Calculated properties

When phosphorus replacing arsenic (next to 6 Rh and 3 Sc) in ScRhAs [P31m, no. 157] (1 in 9) is calculated with PBEsol, the electronic DOS in a window of about ±0.4 eV centered on the Fermi energy is 0.655 states/eV per atom.